Computed values

## interstitial H in amorphous In-Zn-O with an In/Zn atomic ratio of 1/2, mean over samples
HSE06 (relaxed in HSE06) results
remark: a learned potential made the glass; not checked against measurements; the RPA puts such levels lower in energy
transition level below conduction band (+1/-1, between each charge's most stable site, counting only the hydride at -1): -1.06 eV